| compound | symmetry | system | method | lowest optical phonon at the zone centre (negative if imaginary) [cm⁻¹] |
|---|---|---|---|---|
| VPd2Pt | P4/mmm | -1.6% biaxial strain in the (100) plane | PBEsol | 120.0 |